Computed values

KSrNb2O6 (Cmmm) | OFR2 | density of states within about 0.4 eV of the Fermi level: 0.184 states/eV per atom
Mg2Ni3As (R-3m), Cu at the Ni position, substitution level 1/12 | HSE06 | density of states within about 0.4 eV of the Fermi level: 0.372 states/eV per atom
Sr3HfAl2O9 (P-3m1), neutral O vacancy defect (next to 1 Al and 1 Hf), periodic cell with 45 atoms | WC | density of states within about 0.4 eV of the Fermi level: 0.440 states/eV per atom
Ti4AgIn3 (Fmmm), Zn at the In position (next to 4 Ag and 8 Ti), substitution level 1/12 | r2SCAN+SOC | density of states within about 0.4 eV of the Fermi level: 0.964 states/eV per atom
Cu5AlP (P4/mmm), As at the P position, substitution level 1/4 | HSE12s | density of states within about 0.4 eV of the Fermi level: 0.230 states/eV per atom
Fe3Co4NiB4 (Cmm2) | r2SCAN | density of states within about 0.4 eV of the Fermi level: 0.539 states/eV per atom | spin polarisation near the Fermi level: -53.42 % | largest spin moment on one atom: 2.577 μB
LaRhGa6 (P4/mmm), neutral Ga vacancy (5-fold site), 32-atom cell | r2SCAN+SOC | density of states within about 0.4 eV of the Fermi level: 0.354 states/eV per atom
ordered RuCl2.5Br0.5 (Amm2), S at the Cl position (site 1 of 3), substitution level 1/20 | rev-vdW-DF2 | density of states within about 0.4 eV of the Fermi level: 0.715 states/eV per atom